First-principles data

HSE06 on r2SCAN geometries run on amorphous In-Zn oxide (In:Zn = 2:1), O atom (bonded to 3 In and 1 Zn; 3.78 Å from the defect) at interstitial H (charge +1; as a hydroxyl; nearest metals In at 2.6 Å, In at 2.7 Å, In at 2.7 Å, Zn at 2.8 Å and In at 2.9 Å) (remark: such values missed their lab check; a learned potential made the glass; includes a lasting rearrangement of the glass) finished: quadrupole coupling C_Q of ¹⁷O = 3.97 MHz
HSE06 on r2SCAN geometries run on amorphous In-Ga-Zn-O (In:Ga:Zn = 10:1:1), O atom (bonded to 3 In; to 2 In and 1 Ga without the defect; 3.82 Å from the defect) at interstitial H (charge +1; as a hydroxyl; nearest metals In at 2.5 Å, In at 2.6 Å, In at 2.6 Å, In at 2.8 Å and In at 3.1 Å) (remark: such values missed their lab check; a learned potential made the glass; includes a lasting rearrangement of the glass) finished: quadrupole coupling C_Q of ¹⁷O = -5.49 MHz
LAK on r2SCAN geometries run on amorphous Ga-Zn oxide (Ga:Zn = 1:1), O atom (bonded to 2 Ga and 1 Zn; 3.72 Å from the defect) at an O vacancy with one H 2.4 Å away (charge -1; as H on metal; the missing O was bonded to 1 Ga and 2 Zn; the metals nearest to the vacant site are Ga at 1.4 Å, Zn at 1.6 Å, Zn at 1.7 Å, Ga at 3.3 Å and Ga at 3.4 Å) (remark: such values missed their lab check; a learned potential made the glass; metals trap two of the electrons) finished: quadrupole coupling C_Q of ¹⁷O = 5.84 MHz
LAK on r2SCAN geometries run on amorphous In-Ga oxide (In:Ga = 1:2), O atom (bonded to 1 In and 3 Ga at 1.85 to 2.46 Å), defect-free, quenched sample 5 (remark: such values missed their lab check; a learned potential made the glass; the sign means little, as η is near 1) finished: quadrupole coupling C_Q of ¹⁷O = -4.02 MHz
DFT-r2SCAN run on amorphous In-Ga-Zn-O (In:Ga:Zn = 3:1:1), O atom (bonded to 3 In and 1 Zn; 3.61 Å from the defect) at an O vacancy (charge +2; the missing O was bonded to 2 In, 1 Ga and 1 Zn; nearest metals Zn at 2.3 Å, In at 2.5 Å, In at 2.7 Å, Ga at 2.9 Å and In at 3.1 Å) (remark: such values missed their lab check; a learned potential made the glass) finished: quadrupole coupling C_Q of ¹⁷O = 2.21 MHz, field-gradient asymmetry η = 0.81
LAK on r2SCAN geometries run on amorphous indium zinc oxide with an atomic In:Zn ratio of 1:5, O atom (bonded to 4 Zn at 1.94 to 2.05 Å), undefected host, quenched structure no. 4 (remark: such values missed their lab check; a learned potential made the glass) finished: quadrupole coupling C_Q of ¹⁷O = 4.09 MHz
DFT-r2SCAN run on amorphous indium zinc oxide with an atomic In:Zn ratio of 1:3, O atom (bonded to 1 In and 3 Zn; 3.12 Å from the defect) at an O vacancy with one H 2.1 Å away (charge -1; as H on metal; the missing O was bonded to 2 In and 2 Zn; the metals nearest to the vacant site are Zn at 1.7 Å, In at 2.0 Å, Zn at 2.3 Å, In at 2.6 Å and Zn at 2.6 Å) (remark: such values missed their lab check; a learned potential made the glass; it may ionize in a larger cell; metals trap two of the electrons, and in HSE06 such forms are almost never as stable as charge +1; the sign means little, as η is near 1) finished: quadrupole coupling C_Q of ¹⁷O = -2.46 MHz, field-gradient asymmetry η = 0.95
DFT-r2SCAN run on amorphous indium gallium oxide with an atomic In:Ga ratio of 1:1, O atom (neighbours Ga at 1.85 Å (which has 4 O), In at 2.15 Å (5 O), In at 2.22 Å (6 O), In at 2.23 Å (5 O); 1.47 Å from the defect) at an O vacancy (charge +2; the missing O was bonded to 3 In and 1 Ga; nearest metals In at 2.0 Å, In at 2.1 Å, Ga at 2.3 Å, In at 2.5 Å and Ga at 3.3 Å) (remark: such values missed their lab check; a learned potential made the glass) finished: quadrupole coupling C_Q of ¹⁷O = 1.54 MHz, field-gradient asymmetry η = 0.42
LAK on r2SCAN geometries run on amorphous In-Ga-Zn-O (In:Ga:Zn = 1:3:6), O atom (bonded to 2 Ga and 1 Zn; 2.42 Å from the defect) at interstitial H (charge -1; as H on metal; nearest metals Zn at 1.7 Å, Ga at 1.9 Å, Ga at 2.8 Å, In at 2.8 Å and Zn at 2.9 Å) (remark: such values missed their lab check; a learned potential made the glass; usually not the lowest form at this charge) finished: quadrupole coupling C_Q of ¹⁷O = 3.59 MHz
HSE06 on r2SCAN geometries run on amorphous In-Ga-Zn-O (In:Ga:Zn = 2:1:1), O atom (bonded to 2 In and 1 Ga; 3.42 Å from the defect) at an O vacancy (charge +2; the missing O was bonded to 2 In, 1 Ga and 1 Zn; nearest metals In at 2.1 Å, Ga at 2.4 Å, In at 2.7 Å, Zn at 2.7 Å and In at 3.5 Å) (remark: such values missed their lab check; a learned potential made the glass) finished: quadrupole coupling C_Q of ¹⁷O = 5.45 MHz
LAK on r2SCAN geometries run on amorphous In-Ga-Zn oxide (In:Ga:Zn = 5:1:6), O atom (bonded to 3 In and 2 Zn; 2.87 Å from the defect) at an O vacancy (charge 0; the missing O was bonded to 1 In, 1 Ga and 2 Zn; nearest metals Ga at 1.4 Å, Zn at 1.6 Å, Zn at 1.7 Å, In at 2.7 Å and Zn at 3.3 Å) (remark: such values missed their lab check; a learned potential made the glass) finished: quadrupole coupling C_Q of ¹⁷O = 2.87 MHz
r2SCAN with semicore states run on a-In₂O₃, O atom (bonded to 4 In at 2.11 to 2.16 Å), undefected host, quenched structure no. 6 (remark: such values missed their lab check; a learned potential made the glass) finished: quadrupole coupling C_Q of ¹⁷O = 3.40 MHz